DFT results

compound & system & method & remark & highest harmonic wavenumber of H [cm-1] & Bader charge of H [e] \\
\hline
an O vacancy holding one H in amorphous InGaZnO4 of low density (5.53 g/cm³) & charge +1, with H bonded to Ga at 1.69 Å, Zn at 1.77 Å, and 2.62 Å from the nearest O & r²SCAN & a learned potential made the glass; this method's wavenumbers just missed their lab check & 1475 & -0.47 \\